Computed values

crystal  space group  case  method  remark  result
monoclinic W2S3Se  P2/m  2D slab, 4 layers  rVV10  -  ionization potential 4.92 eV
BaHfS3  P3m1  (11-20) surface, 8.9 Å film  r2SCAN+rVV10  -  electron affinity 2.39 eV
orthorhombic PdCo  Pmmm  (1 1 0) slab, 6.4 Å film  r2SCAN meta-GGA  doubtful: it includes the strain energy of another functional's geometry  surface energy 1.67 J/m²
orthorhombic InScYN3  Imm2  -  GGA-PBEsol  -  lattice constant a 3.309 Å; lattice constant b 4.693 Å; lattice constant c 9.822 Å
ScSb3Se2Te4  -  Ti substituting for Sb (site 2 of 3) in a sheet, 1 in 6  GGA-PBE  doubtful  electron affinity 4.15 eV
SnSi4C5  Cm  neutral Si vacancy (site 4 of 4), 30-atom cell  GGA-PBEsol  -  mean outward shift of the defect site's first shell of neighbours 0.178 Å; largest shift of a host atom 0.228 Å
trigonal GaInAs2  P3m1  neutral vacant As site (site 3 of 6), 48-atom cell, from the pure elements  MACE-MPA-0 (machine-learned potential)  -  formation energy 2.40 eV
Janus SnSSe  P3m1  sheet, 3 layers  r2SCAN+D3(BJ)  doubtful  ionization potential 6.68 eV
trigonal LaLi3CSe  P3m1  -  GGA-PBEsol  -  hole mass (harmonic mean over directions) 1.087 m_e
orthorhombic NbTa3C4  Cmmm  P-for-C substitution (next to 1 Nb and 5 Ta), 1 in 16  vdW-DF  -  density of states within about 0.4 eV of the Fermi level 0.329 states/eV per atom
H5As2PO10  P-1  -  r2SCAN+D3(BJ)  -  density 3.384 g/cm³; mean distance to the nearest neighbour 1.299 Å; lattice constant a 4.538 Å; lattice constant b 5.619 Å; lattice constant c 7.039 Å; mean distance from As to its 4 nearest neighbours 1.704 Å
Mg2SnGeN4  Pc  -  GGA-PBEsol  -  mean distance from Ge to its 4 nearest neighbours 1.888 Å
TaRu  R-3m  -  MACE-MPA-0 (machine-learned potential)  -  formation energy -0.05 eV per atom
monoclinic nickel trialuminide (NiAl3)  C2/m  -  GGA-PBEsol  -  volume 13.9 Å³ per atom
orthorhombic ZnHg2SeTe2  Imm2  -  GGA-PBEsol  -  lowest optical phonon at the zone centre (negative if imaginary) 18.44 cm⁻¹
trigonal SnInAg  P3m1  (11-20) slab, 3.5 Å film  GGA-PBEsol  -  surface energy 0.65 J/m²